RuAl in Pm-3m, kink in the step along [1-11] on the (110) surface, unreconstructed, from the vicinal (6 5 -2) and (10 7 -2) surfaces with kinks 8.6 and 12.0 Å apart and terraces 8.0 and 8.9 Å wide, mean of its four sorts of kink by RPBE on rescaled PBEsol geometries (remark: the same calculation in r2SCAN+rVV10 missed its lab check; not converged with the slab's thickness or the k-mesh; negative in at least one functional, perhaps from numerical error or the kinks' interaction; may include a rearrangement that the flat terrace's cell can't make) → kink formation energy 218 meV
m-HfO2, complex formed by Hf-site Nb and Hf-site Al (Nb_Hf–Al_Hf), charge +1, spin 1/2, about C1 symmetry, nucleus: Hf with 7 O at 2.03 to 2.32 Å, 2.32 Å from the atom with the most spin by HSE06 (remark: a lower, rearranged state exists; the isotropic part lacks core polarization) → isotropic ¹⁷⁷Hf hyperfine coupling a -13.9 MHz, axial ¹⁷⁷Hf hyperfine coupling b (A∥ = a + 2b) -0.77 MHz
transition state of the gas-phase abstraction Rh(Me-amd)(CO)2 + Cl → Rh(CH3NC(CH3)NCH2)(CO)2 + HCl, doublet path; Me-amd: N,N'-dimethylacetamidinate by ωB97X-D3(BJ) → C-H distance (breaking bond) 1.21 Å, C-H Mayer bond order (breaking bond) 0.69, Cl-H distance (forming bond) 1.84 Å, Cl-H Mayer bond order (forming bond) 0.30
H/Si(110) (initially one H atop each surface Si) with 3.2 × 10¹⁴ cm⁻² of added HCl, recoil ejection of H from the surface, hydrogen at a depth of 0.97 Å from the slab's highest atom, attached through 1 H–Si bond, recoiling perpendicularly outward, 0 K, 1.25 nm² cell by PBEsol on r2SCAN geometries (remark: the same calculation in r2SCAN missed its lab check on differences between elements' cohesive energies) → frozen-atom removal energy (to take neutral H far away with every atom frozen) 3.73 eV
O vacancy decorated with 2 H atoms near the amorphous Al2O3/amorphous SiO2 interface, 5.2 Å deep in a-Al2O3, measured from interface 1 by TASK (remark: one site in one model; the passivant doesn't stay bonded at the defect; includes a wider rearrangement of the stack; an unsure charge correction; the same calculation in HSE06 missed its lab check) → transition level above valence band of amorphous Al2O3 (+4/+2) 1.68 eV
cubic TiSrO3 in Pm-3m, Sr-site Nb (Nb_Sr) by HSE06 (remark: a further charge may be stable) → highest stable charge 3 e, lowest stable charge 0.00 e
B2H6 adsorbed on fluorinated anatase TiO2(101), with 5.2 terminal F and 5.2 bridging F per nm², coverage 0.86 per nm², intact by r2SCAN+rVV10 (remark: not checked against measurements) → adsorption energy (negative if bound) -0.23 eV
SiC in P63mc, Cu on Si's site at the Si core of the basal 90° Shockley partial, 4H polytype, Burgers vector 1/3⟨1-100⟩, line along ⟨11-20⟩, glide plane (0001), core structure: glide set, with the single-period reconstruction, one defect per 12.3 Å of line by r2SCAN → distance from Cu to its nearest atom (at the core, charge -1) 1.95 Å, Löwdin charge of Cu (at the core, charge -1) 0.97 e, distance of its best site from the core's centre (charge -1) 1.3 Å, excess Voronoi volume of its best site in the clean core (charge -1) 13.2 %
galena (PbS) in Fm-3m, Pb-site Ag (Ag_Pb) by r2SCAN+rVV10 → distance from the Ag atom to its nearest neighbour, S (charge -1) 2.60 Å, displacement of the Ag atom from the lattice site (charge -1) 0.75 Å
amorphous Al2O3 capped with amorphous ZrO2, Al atom (bonded to 5 O at 1.76 to 2.22 Å; 2.4 Å from the defect's centre; 4.2 Å into the amorphous Al2O3 from the interface) at an O vacancy (charge +2; 3.0 Å into the amorphous Al2O3 from the interface) in a stack by HSE06 ΔSCF (remark: atoms' shifts narrowly missed their lab check; one small model of the interface; includes a wider rearrangement of the stack; the frozen core made Al's shifts 12% off in test molecules) → core-level Al 2p binding-energy shift (relative to the mean line inside the amorphous Al2O3 without the defect) 0.65 eV
gas-phase abstraction Al(CH3CH(CH3)O)(CH3)2 + H → Al(CH3CH(CH2)O)(CH3)2 + H2 by transition-state theory with Eckart tunneling on PW6B95-D3(BJ)//ωB97X-D3(BJ) → log10 of the rate constant in cm³ molecule⁻¹ s⁻¹ (100 °C, high-pressure limit) -15.4, log10 of the rate constant in cm³ molecule⁻¹ s⁻¹ (200 °C, high-pressure limit) -14.6, log10 of the rate constant in cm³ molecule⁻¹ s⁻¹ (300 °C, high-pressure limit) -14.1, log10 of the rate constant in cm³ molecule⁻¹ s⁻¹ (400 °C, high-pressure limit) -13.6
Ti at the Σ9 (221)[1-10] symmetric tilt grain boundary in bcc W, most stable site, one solute atom per 0.90 nm² by r2SCAN → shortest Ti-W distance from the solute 2.74 Å, Bader charge of the Ti solute 1.35 e, Hirshfeld magnetic moment of the Ti solute 0.00 μB, Voronoi volume of the Ti solute 18.0 Å³